DFT results

| Crystal | Theory | Result |
|---|---|---|
| WSe₂ (dopant: Sb, doping density: 10^18.5/cm³, growth: 650 °C at anion share 0.3) | VASP (PBEsol with hybrid band edges) | log₁₀(p/cm⁻³) 16.60; log10 of the compensating charge density in e/cm³ 15.95; chemical potential excess over saturation 0.703 eV |
| WS₂ (dopant: Nb, doping density: 10^20.65/cm³, growth: 1100 °C at anion share 0.8) | VASP (PBEsol with hybrid band edges) | log₁₀(p/cm⁻³) 20.65; acceptor ionization energy 0.186 eV; log₁₀ solid solubility (cm⁻³) 20.50; chemical potential excess over saturation 0.103 eV |
| GaAs, doped with 10^17.4 cm⁻³ Be, grown at 1000 °C with anion share 0 and 10^−1.5 bar of hydrogen, annealed at 375 °C | VASP (PBEsol with hybrid band edges) | log₁₀(p/cm⁻³) 17.42; log10 of the compensating charge density in e/cm³ 14.27; log₁₀ solid solubility (cm⁻³) 19.70; chemical potential excess over saturation -1.04 eV |
| SnO (dopant: Li, doping density: 10^17.5/cm³, growth: 400 °C at anion share 1) | VASP (PBEsol) | log₁₀(p/cm⁻³) 19.35; acceptor ionization energy 0.0606 eV; log₁₀ solid solubility (cm⁻³) 18.94; chemical potential excess over saturation -0.209 eV |
| ZnSe doped to 10^16.5 cm⁻³ with nitrogen, grown at 550 °C in 10^0 bar of hydrogen with the anion chemical potential a fraction 0 of the way from the anion-poor to the anion-rich limit, and subsequently annealed at 550 °C | VASP (PBEsol) | log₁₀(p/cm⁻³) 16.47; acceptor ionization energy 0.0820 eV |
| ZnTe doped to 10^20.6 cm⁻³ with lithium, grown at 1000 °C in 10^0 bar of hydrogen with the anion chemical potential a fraction 1 of the way from the anion-poor to the anion-rich limit, and subsequently annealed at 600 °C | VASP (PBEsol) | log₁₀(p/cm⁻³) 20.34; acceptor ionization energy 0.0447 eV; log10 of the compensating charge density in e/cm³ 19.33; log₁₀ solid solubility (cm⁻³) 21.12; chemical potential excess over saturation -0.0998 eV |
| GaSb doped to 10^18.85 cm⁻³ with beryllium, grown at 625 °C in 10^−3 bar of hydrogen with the anion chemical potential a fraction 1 of the way from the anion-poor to the anion-rich limit, and subsequently annealed at 500 °C | VASP (PBEsol with hybrid band edges) | log₁₀(p/cm⁻³) 18.85; acceptor ionization energy 0.0101 eV; log₁₀ solid solubility (cm⁻³) 20.04; chemical potential excess over saturation -0.486 eV |
| GeSi alloy (Si fraction: 39%, dopant: Ga, doping level: 10^19.9/cm³, growth temperature: 900 °C) | VASP (PBEsol with hybrid band edges) | log₁₀(p/cm⁻³) 19.90; log₁₀ solid solubility (cm⁻³) 20.36; chemical potential excess over saturation -0.253 eV |